Simulation summary

Compound & Case & Theory & Remark & Result \\
\hline
clean MgO(100) & surface Mg atom (bonded to 5 O, and to I of the adsorbate; level with the adsorbate-free surface's top heavy atom; one of 2 alike) beside intact adsorbed SiH2I2, coverage 0.71 per nm² & PBEsol ΔSCF on r²SCAN+rVV10 geometries & its lab check passed, but had no case like this; its calibration, in a metal, may not carry over & Mg 2p3/2 binding energy (referenced to the vacuum level of the adsorbate-free surface, calibrated to one measured line) 53.69 eV \\
clean RuAl(110) & Mg atom (bonded to 2 C, and to 2 Ru and 2 Al of the surface) of intact adsorbed MgCp2, coverage 1.00 per nm² & RPBE ΔSCF on r²SCAN+rVV10 geometries & its lab check passed, but had no case like this; partly dissociated, with a bond stretched by over 18%; its calibration, in a metal, may not carry over; at best metastable, as a reacted form is lower & Mg 2p3/2 binding energy (referenced to the Fermi level, calibrated to one measured line) 49.86 eV \\